## carbon dioxide(210) slab (space group Pa-3)
r2SCAN+rVV10 results
surface energy γ: 0.15 J m-2

## Co3Ru4 (space group R-3m), (11-26) surface
r2SCAN meta-GGA results
remark: perhaps lowered by a distortion
surface energy γ: 2.49 J m-2

## ordered Mg0.2Zn0.8Se(310) slab (space group I-4)
r2SCAN+rVV10 results
surface energy γ: 0.67 J m-2

## I2Se2V(111) slab (space group C2/m)
r2SCAN+rVV10 results
surface energy γ: 0.20 J m-2

## ordered Ba0.5Ca0.5MgPF(001) slab (space group P4/nmm)
r2SCAN meta-GGA results
remark: may be polar
surface energy γ: 0.93 J m-2

## Al2Hf6Pt(0001) slab (space group P-62m)
r2SCAN meta-GGA results
surface energy γ: 2.07 J m-2

## Na6Pb2Pd(10-10) slab (space group R-3m)
r2SCAN meta-GGA results
surface energy γ: 0.35 J m-2

## BaSr2In6O12 (space group P-6), (11-21) surface
r2SCAN meta-GGA results
surface energy γ: 1.18 J m-2

## Pd2Tl(100) slab (space group Pnma)
r2SCAN meta-GGA results
surface energy γ: 0.99 J m-2

## Hf4NiRh(311) slab (space group F-43m), spin-unpolarized
r2SCAN meta-GGA results
surface energy γ: 2.14 J m-2

## Er3Rh2In3 (space group P-62m), (10-11) surface
r2SCAN meta-GGA results
surface energy γ: 1.23 J m-2

## Sc3Ni2In3 (space group P-62m), (11-21) surface, no spin
r2SCAN meta-GGA results
surface energy γ: 1.24 J m-2